Computed values

ordered Sn₀.₂₅Si₀.₇₅O₂ (No. 115) by DFT (PBEsol) (remark: doubtful: the cell and its end members may not have kept one structure) → alloy formation enthalpy from the Fd3̄m parent compounds SiO₂ and SnO₂ 31.12 meV atom⁻¹
ordered Sn₀.₅Si₀.₅O₂ (No. 216) by rigid-ion Morse (force field) → alloy formation enthalpy from the Fd3̄m parent compounds SiO₂ and SnO₂ 13.65 meV atom⁻¹